{"formula": "CuMgO6Pt2", "sg": "Cmmm", "xc": "r²SCAN+U", "electron occupation of the 3d subshell per copper atom": 9.2, "occupied Cu 3d band centre relative to the VBM [eV]": -4.41, "electron occupation of the 5d subshell per platinum atom": 7.6, "occupied Pt 5d band centre relative to the VBM [eV]": -4.09, "electron occupation of the 2p subshell per oxygen atom": 5.0, "occupied O 2p band centre relative to the VBM [eV]": -4.32}
{"formula": "Rh2SbSr2", "sg": "C2/c", "xc": "r²SCAN", "remark": "metallic, and in good metals electrons carry most of the heat", "bulk modulus divided by modulus of rigidity": 2.25, "longitudinal sound velocity [km s⁻¹]": 4.00, "shear sound velocity [km s⁻¹]": 2.11, "mean sound velocity v_m [km s⁻¹]": 2.36, "θ_D [K]": 243, "κ_L,min [W/mK]": 0.55}
{"formula": "C2HfTi3", "sg": "P-3m1", "xc": "r²SCAN", "mean Hf Bader volume [Å³]": 19.3, "mean Ti Bader volume [Å³]": 12.7, "mean C Bader volume [Å³]": 13.6}
{"formula": "ClO4ThV", "sg": "C2/m", "xc": "r²SCAN", "hole effective mass along c [mₑ]": 0.65}
{"formula": "CdO3SrZn", "sg": "P2_1/m", "xc": "r²SCAN", "zz component of the Zn electric-field-gradient tensor in its principal axis system [×10²¹ V/m²]": 4.91, "EFG asymmetry parameter η at the Zn site": 0.07, "abs(C_Q) for Zn [MHz]": 14.5, "highest NQR transition frequency for Zn [MHz]": 4.34}
{"formula": "K2S4Sn", "sg": "C2/m", "xc": "r²SCAN+SOC", "valence-band spin splitting Δ_v [meV]": 0.00, "linear-in-k valence-band spin-splitting parameter [eV Å]": 0.00, "conduction band spin-splitting energy [meV]": 0.00, "spin-splitting coefficient α_CB [eV Å]": 0.00}
{"formula": "AmLi7O6", "sg": "R3", "xc": "r²SCAN", "valence band edge splitting ΔE_v between spin channels [eV]": 0.90, "energy separation between the spin-up and spin-down conduction band minima [eV]": 1.89}
{"formula": "Mo5P4", "sg": "I4/m", "xc": "r²SCAN", "maximum ρλ over the transport axes [×10⁻¹⁶ Ω m²]": 40.0}
{"formula": "Bi4Pd15Zn", "sg": "P4/mmm", "xc": "r²SCAN", "Pd 4d partial density of states at the Fermi level per eV per Pd atom": 0.33, "Zn 3d partial density of states at the Fermi level per eV per Zn atom": 0.004, "Bi 6s partial density of states at the Fermi level per eV per Bi atom": 0.041, "Bi 6p partial density of states at the Fermi level per eV per Bi atom": 0.61}
{"formula": "RbCuPuS3", "sg": "Cmcm", "xc": "r²SCAN+rVV10", "zz component of the Rb electric-field-gradient tensor in its principal axis system [×10²¹ V/m²]": 2.16, "EFG asymmetry parameter η at the Rb site": 0.86, "abs(C_Q) for Rb [MHz]": 6.96, "highest NQR transition frequency for Rb [MHz]": 3.89, "zz component of the Cu electric-field-gradient tensor in its principal axis system [×10²¹ V/m²]": -0.59, "EFG asymmetry parameter η at the Cu site": 0.57}
{"formula": "In5SiSr5", "sg": "P-6m2", "xc": "r²SCAN", "absorption cross section per unit volume of a small sphere in water from 400 to 700 nm [μm²/μm³]": 19, "absorption cross section per unit volume of a small sphere in water from 700 to 1350 nm [μm²/μm³]": 4.2}
{"formula": "F6PaRb", "sg": "Cmme", "xc": "r²SCAN+rVV10", "energy above the hull (EAH) [meV per atom]": 123, "cohesion energy [eV per atom]": 5.42, "density [g/cm³]": 4.85, "formation energy with SOC [eV per atom]": -3.805}